Simulation summary

Formula & Case & Theory & Remark & Shortest bond from adsorbate W to surface W [angstrom] & Shortest interfacial Cl–W bond, adsorbate Cl to surface W [angstrom] & Longest W–Cl bond in the adsorbed species [angstrom] \\
\hline
adsorbed WCl$_6$ on tetragonal WSi$_2$(112) (Si termination, 18.5 W/nm² preadsorbed) & 1.24 nm² cell & rev-vdW-DF2 & an adsorbed state may be short-lived; it may split as it lands; the layer is metastable & 3.39 & 2.33 & 2.61 \\